Computed values

| crystal | space group | theory | high-frequency relative permittivity | refraction index | Δn | below-bandgap Fresnel reflectance | electronic polarisability [Å³ per formula unit] |
|---|---|---|---|---|---|---|---|
| C18H16N14O2Zn | P-1, #2 | hybrid DFT (HSE06) | 3.06 | 1.75 | 0.494 | 0.074 | 45.3 |